Q: What does SCAN give for YbFCl (P4/nmm) (remark: 4f levels left out)?
A: The median optical excitation energy is 11.37 eV.

Q: What does GW (G0W0@HSE06) give for AlInO3 (No. 161) (under biaxial strain of -1% in the (10-10) plane)?
A: The calculated energy gap is 4.85 eV.

Task: estimate the DFT-PBEsol result for Co3GeY3 (No. 63).
Answer: V/N 17.9 Å3/atom

Task: estimate the PET-MAD-S 1.6 (machine-learned potential) result for LaLiCu2Ni2 (P-3m1) (-1% biaxial strain in the (10-10) plane).
Answer: strain energy 1.039 meV per atom and direction-averaged in-plane stress σip (positive for tension) -0.968 GPa

Q: What does optB88-vdW give for Ba2CuInO3S (No. 129) (+4.5% [110]/[001] shear strain)?
A: The τ is 1.919 GPa.

Q: What does r²SCAN+rVV10 give for Cu2MoTe4 (No. 121)?
A: The formation energy from the elements is -0.12 eV/atom.

Task: estimate the DFT-PBEsol result for Al2TlZr (No. 123).
Answer: electronic density of states near the Fermi level (within about 0.2 eV) 0.537 states/eV per atom, polycrystalline shear modulus in the Voigt-Reuss-Hill approximation 30.61 GPa, VRH-averaged elastic modulus E 82.70 GPa, elastic stiffness c11 121.7 GPa, elastic stiffness c12 104.2 GPa and elastic stiffness c13 61.04 GPa

Q: What does GAM give for F6Re (No. 148) (using the MnF6 cell parameters)?
A: The net magnetic moment μ is 0.14 μB/atom.

Task: estimate the DFT (r2SCAN) result for As2Cr (No. 187).
Answer: bulk modulus K 108 GPa

Q: What does BLYP give for LaNbVSi2C (P4/mmm)?
A: The electronic density of states near the Fermi level (within about 0.4 eV) is 0.600 states/eV per atom.

Q: What does PET-OMat-S (machine-learned potential) give for EuPRu2Si (No. 107)?
A: The elastic stiffness c44 is 75.45 GPa, the Poisson's ratio νH in the Hill approximation is 0.201, the longitudinal sound velocity vl (polycrystalline) is 5.126 km s⁻¹, the isotropic aggregate VS is 3.135 km s⁻¹ and the Debye temperature from elastic constants is 399.7 K.

Q: What does optB88-vdW give for KRbSe2O8F2 (P1) (-1% biaxial strain in the (010) plane)?
A: The calculated smallest direct gap is 2.890 eV.

Q: What does PBEsol+DMFT give for Se5TeTi3 (No. 146) (using the Hf3Se5Te cell parameters)?
A: The largest lasting magnetic moment of any d shell in the paramagnetic regime is 0.059 μB and the largest instantaneous d-shell magnetic moment is 1.449 μB.

Task: estimate the DFT-PBEsol result for Co11NiRu2Zn2 (No. 139) (under biaxial strain of -1% in the (001) plane).
Answer: net magnetic moment μ 0.73 μB/atom

Task: estimate the r²SCAN+SOC result for InSb2Zn2 (No. 139) (under biaxial strain of +1.2% in the (110) plane).
Answer: electronic density of states near the Fermi level (within about 0.2 eV) 0.307 states/eV per atom, strain energy 0.365 meV per atom and direction-averaged in-plane stress σip (positive for tension) 0.270 GPa

Task: estimate the rev-vdW-DF2 result for Ba2I6Sn (No. 166) (using the Sr2SnI6 cell parameters).
Answer: calculated energy gap 1.74 eV